DFT results

Within HSE06 on r2SCAN geometries, an O atom (bonded to 1 Ga and 2 Zn; 3.55 Å from the defect) at interstitial H (charge -1; as a hydroxyl; nearest metals Zn at 2.4 Å, In at 2.5 Å, In at 2.5 Å, In at 2.6 Å and Ga at 2.9 Å) in amorphous InGaZnO4 of low density (5.53 g/cm³) (remark: such values missed their lab check; a learned potential made the glass; it may ionize in a larger cell; metals trap two of the electrons, and in HSE06 such forms are almost never as stable as charge +1) is found to have a C_Q (e²qQ/h) of ¹⁷O of 5.63 MHz.